First-principles data

F-covered amorphous Al₂O₃ (7.2 F atoms/nm²), reaction AlCl* + 2 F* → Al vacancy + AlF2Cl(g) at a top Al atom (originally bonded to 2 O and 2 F), simulation cell with a 1.11 nm² cross-section parallel to the surface by HSE06-D3(BJ)//r²SCAN+rVV10 (remark: not checked against measurements; one patch of a glass that a learned potential made; the surface is metastable, as it has a lower form) → desorption energy of the etch product 3.24 eV
NiCl₂ (10-14) surface, reaction Ni* + 2 Cl* → Ni vacancy + NiCl2(g) at a top Ni atom (originally bonded to 5 Cl), simulation cell with a 1.44 nm² cross-section parallel to the surface by ωB97M-V//r²SCAN+rVV10 (remark: not checked against measurements) → desorption energy of the etch product 3.47 eV
F-covered amorphous HfO₂ (6.7 F atoms/nm²), reaction Hf(CO)* + 4 F* → Hf vacancy + HfF4(CO)(g) at a top Hf atom (originally bonded to 5 F and 1 O), simulation cell with a 1.19 nm² cross-section parallel to the surface by r²SCAN+rVV10 (remark: not checked against measurements; a state may be metastable; one patch of a glass that a learned potential made; the surface is metastable, as it has a lower form) → desorption energy of the etch product 4.37 eV
5-coordinate surface site on α-AlF₃(01-12), reaction AlCl3* → Al vacancy + AlCl3(g) at a top Al atom (originally bonded to 5 F), simulation cell with a 1.92 nm² cross-section parallel to the surface by r²SCAN+rVV10 (remark: not checked against measurements; a state may be metastable) → desorption energy of the etch product 3.10 eV
glassy ZrF₄, reaction Zr(acac)* + 3 F* → Zr vacancy + ZrF3(acac)(g) at a top Zr atom (originally bonded to 6 F), simulation cell with a 1.39 nm² cross-section parallel to the surface by HSE06-D3(BJ)//r²SCAN+rVV10 (remark: not checked against measurements; one site of one small amorphous model) → desorption energy of the etch product 3.21 eV
fluorinated rutile SnO₂(110) surface with F coverage of 9.3 nm⁻², reaction Sn(CH3)2* + 2 F* → Sn vacancy + SnF2(CH3)2(g) at a top Sn atom (originally bonded to 5 O and 1 F), simulation cell with a 1.29 nm² cross-section parallel to the surface by rev-vdW-DF2//r²SCAN+rVV10 (remark: not checked against measurements; a state may be metastable; sensitive to the slab's thickness) → desorption energy of the etch product 2.38 eV
MnCl₂ (10-14) surface, reaction Mn(TMEDA)* + 2 Cl* → Mn vacancy + MnCl2(TMEDA)(g) (TMEDA = tetramethylethylenediamine) at a top Mn atom (originally bonded to 5 Cl), simulation cell with a 1.58 nm² cross-section parallel to the surface by HSE06-D3(BJ)//r²SCAN+rVV10 (remark: not checked against measurements) → desorption energy of the etch product 2.58 eV
fivefold-coordinated site on GaF₃(01-12), reaction Ga(NH3)* + 3 F* → Ga vacancy + GaF3(NH3)(g) at a top Ga atom (originally bonded to 5 F), simulation cell with a 2.01 nm² cross-section parallel to the surface by r²SCAN+rVV10 (remark: not checked against measurements) → desorption energy of the etch product 5.57 eV
HfF₄(100) with a single HfF₄ unit added, reaction Hf(acac)3* + F* → HfF(acac)3(g) at the added Hf atom (originally bonded to 6 F), simulation cell with a 1.52 nm² cross-section parallel to the surface by ωB97M-V//r²SCAN+rVV10 (remark: not checked against measurements; a state may be metastable; crowded by its periodic images) → desorption energy of the etch product 3.87 eV
fluorinated β-Ga₂O₃(010) with 11.6 F/nm², reaction Ga(NMe2)* + 2 F* → Ga vacancy + GaF2(NMe2)(g) at a top Ga atom (originally bonded to 3 F and 2 O), simulation cell with a 1.37 nm² cross-section parallel to the surface by HSE06-D3(BJ)//r²SCAN+rVV10 (remark: not checked against measurements; the surface is metastable, as it has a lower form) → desorption energy of the etch product 5.11 eV
Y₂O₃ (bixbyite), (111) surface, no adsorbates, reaction Y(hfac)3* + 3 H* (on O) → Y vacancy holding 3 H + Y(hfac)3(g) at a top Y atom (originally bonded to 5 O), simulation cell with a 1.94 nm² cross-section parallel to the surface by RPBE//r²SCAN+rVV10 (remark: not checked against measurements; a state may be metastable) → desorption energy of the etch product 1.14 eV
LiF(100), reaction Li(Me2amd)* → Li vacancy + Li(Me2amd)(g) (Me2amd = N,N'-dimethylacetamidinate) at a top Li atom (originally bonded to 5 F), 1.18 nm² cell by ωB97M-V//r²SCAN+rVV10 (remark: not checked against measurements) → desorption energy of the etch product 2.38 eV
YF3(010), reaction Y(py)* + 3 F* → Y vacancy + YF3(py)(g) (py = pyridine) at a top Y atom (originally bonded to 8 F), 1.66 nm² cell by ωB97M-V//r²SCAN+rVV10 (remark: not checked against measurements) → desorption energy of the etch product 6.35 eV
LaF₃ (0001) surface, reaction La(py)* + 3 F* → La vacancy + LaF3(py)(g) (py = pyridine) at a top La atom (originally bonded to 9 F), simulation cell with a 1.33 nm² cross-section parallel to the surface by r²SCAN+rVV10 (remark: not checked against measurements) → desorption energy of the etch product 6.19 eV
fivefold-coordinated site on ScF₃(100), reaction Sc(NH3)2* + 3 F* → Sc vacancy + ScF3(NH3)2(g) at a top Sc atom (originally bonded to 5 F), simulation cell with a 1.62 nm² cross-section parallel to the surface by RPBE//r²SCAN+rVV10 (remark: not checked against measurements; a state may be metastable; the vacancy's form may be peculiar to r2SCAN+rVV10) → desorption energy of the etch product 3.68 eV
(10-10) surface of fluorinated wurtzite-type ZnO, 11.9 F atoms/nm², reaction ZnI* + F* → Zn vacancy + ZnFI(g) at a top Zn atom (originally bonded to 4 F and 1 O), simulation cell with a 1.34 nm² cross-section parallel to the surface by HSE06-D3(BJ)//r²SCAN+rVV10 (remark: not checked against measurements; the surface is metastable, as it has a lower form) → desorption energy of the etch product 2.67 eV